Within LDA, a parallel bilayer of CdCl₂ on SnSe₂ midway between AbC AbC and AbC BcA stacking (stacking listed bottom to top, anions in uppercase, layers strained to a common in-plane lattice constant) (remark: not checked against measurements) is found to have an energy difference ΔE from the AbC AbC configuration of 14.63 meV per unit cell, a vertical separation between the closest atomic planes of neighboring layers of 3.089 angstrom and a potential step ΔV (upper minus lower vacuum) of 86.9 mV.